Ag₂N₂C₂SO [Pm] by SevenNet-l3i5+D3(BJ) (machine-learned potential) (remark: doubtful: the cell and its end members may not have kept one structure) -> energy relative to the composition-weighted average of AgNCO and AgNCS in their P21/m forms 27.02 meV atom⁻¹